Simulation summary

formula, space group, case, method, result
Al2GaBN4, "P-6m2, No. 187", at 1 GPa, PBE+D3(BJ), lattice constant a 3.044 Å; lattice constant c 11.62 Å; density 3.394 g/cm³; mean distance to the nearest neighbour 1.757 Å; shortest distance from Al to its first shell of neighbours 1.757 Å; longest distance from Al to its first shell of neighbours 1.757 Å
NiMnP, "P-62m, No. 189", +1.5% biaxial strain in the (0001) plane, LDA, lattice constant a 5.809 Å; lattice constant c 3.319 Å; density 7.428 g/cm³; mean distance to the nearest neighbour 2.234 Å; shortest distance from Mn to its first shell of neighbours 2.313 Å; longest distance from Mn to its first shell of neighbours 2.624 Å
gallium vanadate (GaVO4), "Pmc21, No. 26", -3% biaxial strain in the (001) plane, GGA-PBE, lattice constant a 2.797 Å; lattice constant b 4.746 Å; lattice constant c 10.05 Å; density 4.596 g/cm³; mean distance to the nearest neighbour 1.870 Å; shortest distance from O to its first shell of neighbours 1.803 Å
NbTaRuCo5, Pmm2, at 2.5 GPa, r²SCAN, lattice constant a 3.633 Å; lattice constant b 3.649 Å; lattice constant c 7.293 Å; density 11.50 g/cm³; mean distance to the nearest neighbour 2.546 Å; shortest distance from Nb to its first shell of neighbours 2.542 Å
Mo2W2SeTe7, "Pm, No. 6", +2% biaxial strain in the (001) plane, PBE+D3(BJ), lattice constant a 6.400 Å; lattice constant b 3.516 Å; lattice constant c 13.12 Å; density 8.659 g/cm³; mean distance to the nearest neighbour 2.697 Å; shortest distance from Mo to its first shell of neighbours 2.542 Å
Al5Co2Ru3, "P2/m, No. 10", -, GGA-PBE, lattice constant a 6.580 Å; lattice constant b 2.964 Å; lattice constant c 6.587 Å; density 7.187 g/cm³; mean distance to the nearest neighbour 2.526 Å; β of the conventional cell 90.05 °
Hf2ZrS4Se2, -, "sheet, +0.8% uniaxial strain along a shortest lattice vector", r²SCAN, lattice constant a 3.732 Å; lattice constant b 19.17 Å; mean distance to the nearest neighbour 2.570 Å; height between the outermost atoms 3.151 Å; shortest distance from S to its first shell of neighbours 2.535 Å; longest distance from S to its first shell of neighbours 2.576 Å
mercurous molybdate (Hg2MoO4), -, ultrathin sheet, GGA-PBE, lattice constant a 5.006 Å; lattice constant b 8.012 Å; mean distance to the nearest neighbour 1.911 Å; height between the outermost atoms 4.555 Å